| Formula | Case | Functional | Remark | Result |
|---|---|---|---|---|
| the reaction NH3* + F* → NH2* + HF* on Mo(110) precovered with 7.1 F per nm² | 1.12 nm² cell | harmonic transition-state theory on RPBE//rev-vdW-DF2 | the layer rearranges into a higher form than its reference, and a lower one may exist | log10 of the forward rate constant in s⁻¹ (200 °C, per site at unit coverages) 3.4; log10 of the forward rate constant in s⁻¹ (300 °C, per site at unit coverages) 5.1; log10 of the forward rate constant in s⁻¹ (400 °C, per site at unit coverages) 6.3 |
| dissociation of adsorbed RuOF into adsorbed RuO and F on I-precovered Ru(0001) (5.9 I atoms per nm²) | 1.02 nm² cell | harmonic transition-state theory on optB88-vdW//rev-vdW-DF2 | the same calculation in rev-vdW-DF2 missed its lab check on clean surfaces' barriers; the barrier may be too low, as DFT didn't follow the whole path | log10 of the forward rate constant in s⁻¹ (200 °C) 4.5; log10 of the forward rate constant in s⁻¹ (300 °C) 5.8; log10 of the forward rate constant in s⁻¹ (400 °C) 6.7; log10 of the backward rate constant in s⁻¹ (300 °C, per site at unit coverages) 2.6 |
| the reaction chd* → cyclo[CH2CHCHCHCHCH]* + H* on Ir(111) precovered with 11.6 F per nm² | 1.03 nm² cell, chd: 1,3-cyclohexadiene | harmonic transition-state theory on r2SCAN+rVV10//rev-vdW-DF2 | the same calculation in rev-vdW-DF2 missed its lab check on clean surfaces' barriers; may be too fast, as any rise to the separated fragments isn't counted | log10 of the forward rate constant in s⁻¹ (200 °C) 9.7; log10 of the forward rate constant in s⁻¹ (300 °C) 10.3; log10 of the forward rate constant in s⁻¹ (400 °C) 10.7 |